Computed values

Q: What does MS-B86bl give for V3W5 [No. 229] (+1.2% [111] uniaxial strain)?
A: The N(E) within ~0.2 eV of E_F is 0.553 states/eV per atom.

Q: What does LAK give for TiMoGe4 [No. 22]?
A: The N(E) within ~0.2 eV of E_F is 0.396 states/eV per atom.

Task: estimate the r2SCAN result for RhNi3Al4 [No. 123].
Answer: N(E) within ~0.2 eV of E_F 0.495 states/eV per atom

Task: estimate the HSE06 result for Y4As3Bi [No. 65].
Answer: N(E) within ~0.2 eV of E_F 0.068 states/eV per atom

Q: What does r2SCAN give for ZnNi5 [No. 189]?
A: The N(E) within ~0.2 eV of E_F is 1.282 states/eV per atom, the spin polarization near E_F is -71.00 %, the maximum local spin moment is 0.621 μ_B and the total-energy difference E − E_Cmmm is 35.19 meV per atom.

Task: estimate the AM05 result for V2CoNiSi2 [No. 115] (under biaxial strain of +1% in the (001) plane).
Answer: N(E) within ~0.2 eV of E_F 1.085 states/eV per atom and maximum local spin moment 0.001 μ_B

Task: estimate the LDA result for VMnCoGe [P4mm].
Answer: N(E) within ~0.2 eV of E_F 0.814 states/eV per atom and average electron speed at the Fermi level 2.069 10⁵ m/s

Q: What does PBEsol give for Ta2WN3 [No. 174] (lattice parameters set to Ta2NbN3 values)?
A: The N(E) within ~0.2 eV of E_F is 0.378 states/eV per atom.

Task: estimate the PBEsol result for Ge6SiC [No. 156] (under biaxial strain of -1.2% in the (0001) plane).
Answer: N(E) within ~0.2 eV of E_F 0.093 states/eV per atom, energy relative to the unstrained structure 3.475 meV per atom and average in-plane stress (tensile positive) -2.340 GPa

Task: estimate the PBEsol+SOC result for CrRuCo4Al2 [No. 166].
Answer: N(E) within ~0.2 eV of E_F 0.693 states/eV per atom, maximum local spin moment 1.800 μ_B and highest atom-resolved orbital moment m_L in absolute value 0.055 μ_B

Task: estimate the HSEsol result for Ta2W6NbCo [No. 38].
Answer: N(E) within ~0.2 eV of E_F 0.414 states/eV per atom, spin polarization near E_F 7.69 % and maximum local spin moment 2.017 μ_B

Task: estimate the AM05 result for NbAlCo [No. 194] (lattice parameters set to NbRuCo values).
Answer: N(E) within ~0.2 eV of E_F 0.499 states/eV per atom and maximum local spin moment 0.000 μ_B

Q: What does HSE12s give for Hf4TiMo [Amm2]?
A: The N(E) within ~0.2 eV of E_F is 0.790 states/eV per atom.

Q: What does r2SCAN-L give for PtTi4Al5 [No. 83] (-1.2% [001] uniaxial strain)?
A: The N(E) within ~0.2 eV of E_F is 0.600 states/eV per atom, the energy relative to the unstrained structure is 0.630 meV per atom and the stress along the uniaxial loading direction (positive for tension) is -0.710 GPa.

Task: estimate the LDA result for rock-salt TiC.
Answer: N(E) within ~0.2 eV of E_F 0.148 states/eV per atom

Q: What does optB86b-vdW+SOC give for CrAu3 [No. 221] (under biaxial strain of -2% in the (001) plane)?
A: The N(E) within ~0.2 eV of E_F is 0.452 states/eV per atom, the maximum local spin moment is 3.663 μ_B and the highest atom-resolved orbital moment m_L in absolute value is 0.032 μ_B.

Task: estimate the PBEsol result for Nb2MnIn [P4/mmm] (-1.5% biaxial strain in the (001) plane, other dimensions held).
Answer: N(E) within ~0.2 eV of E_F 0.745 states/eV per atom, average electron speed at the Fermi level 3.484 10⁵ m/s, energy relative to the unstrained structure 10.61 meV per atom and average in-plane stress (tensile positive) -6.746 GPa

Task: estimate the v2-sregTM result for CrTa2CN2 [I4/mmm].
Answer: N(E) within ~0.2 eV of E_F 0.349 states/eV per atom, spin polarization near E_F 7.14 % and maximum local spin moment 1.831 μ_B

Q: What does PBEsol give for HfZrSnSe6 [No. 156]?
A: The N(E) within ~0.2 eV of E_F is 0.392 states/eV per atom.

Task: estimate the r2SCAN result for Cu2MnGaSe4 [No. 121].
Answer: N(E) within ~0.2 eV of E_F 0.331 states/eV per atom, spin polarization near E_F 96.97 % and maximum local spin moment 4.027 μ_B

Task: estimate the LDA result for ordered IrAl0.5Ga0.5 [No. 225] (remark: doubtful: the average over energy may be far from the value at the Fermi level itself, and can even change the other way).
Answer: N(E) within ~0.2 eV of E_F 0.416 states/eV per atom and average electron speed at the Fermi level 3.685 10⁵ m/s

Q: What does r2SCAN give for Ag2InSbSe4 [No. 119] (under biaxial strain of +0.5% in the (001) plane)?
A: The N(E) within ~0.2 eV of E_F is 0.236 states/eV per atom, the energy relative to the unstrained structure is 0.488 meV per atom and the average in-plane stress (tensile positive) is 0.669 GPa.

Q: What does HSE06+D3(BJ) give for Nb2CSe2 [R-3m] (started as R-3m)?
A: The N(E) within ~0.2 eV of E_F is 0.184 states/eV per atom, the Hill-averaged shear modulus G_H is 60.70 GPa, the Young's modulus E in the Hill approximation is 148.7 GPa, the total-energy difference E − E_P-3m1 is 7.81 meV per atom and the Poisson's ratio (Voigt–Reuss–Hill average) is 0.225.

Task: estimate the r2SCAN result for Ti2Si [No. 140].
Answer: N(E) within ~0.2 eV of E_F 0.446 states/eV per atom

Q: What does PBEsol+SOC give for U2NBiTe2 [No. 115]?
A: The N(E) within ~0.2 eV of E_F is 1.942 states/eV per atom, the maximum local spin moment is 1.897 μ_B and the highest atom-resolved orbital moment m_L in absolute value is 2.761 μ_B.

Task: estimate the r2SCAN result for MoPt2 [No. 191].
Answer: N(E) within ~0.2 eV of E_F 0.702 states/eV per atom and average electron speed at the Fermi level 5.466 10⁵ m/s

Task: estimate the LDA (VWN) result for VCu3 [Pm-3m].
Answer: N(E) within ~0.2 eV of E_F 0.742 states/eV per atom, average electron speed at the Fermi level 3.277 10⁵ m/s, spin polarization near E_F -11.83 % and maximum local spin moment 1.921 μ_B

Q: What does BEEF-vdW give for V3Co2 [No. 15] (lattice parameters set to Mn3Co2 values)?
A: The N(E) within ~0.2 eV of E_F is 1.153 states/eV per atom.

Task: estimate the PBEsol result for La6GaPb2 [Amm2] (remark: doubtful: it relaxed to a cell whose proportions differ from the given one's by over 8%).
Answer: N(E) within ~0.2 eV of E_F 0.969 states/eV per atom

Q: What does OFR2 give for Ti2Fe3Al [P4/mmm]?
A: The N(E) within ~0.2 eV of E_F is 0.943 states/eV per atom.

Q: What does r2SCAN give for Ag2SnSbSe4 [No. 10] (under biaxial strain of -3.6% in the (001) plane)?
A: The N(E) within ~0.2 eV of E_F is 0.191 states/eV per atom, the energy relative to the unstrained structure is 17.41 meV per atom and the average in-plane stress (tensile positive) is -3.431 GPa.

Task: estimate the r2SCAN result for ZrTi2PdSi4 [No. 6] (under biaxial strain of +1.6% in the (010) plane).
Answer: N(E) within ~0.2 eV of E_F 0.424 states/eV per atom, energy relative to the unstrained structure 4.838 meV per atom and average in-plane stress (tensile positive) 3.172 GPa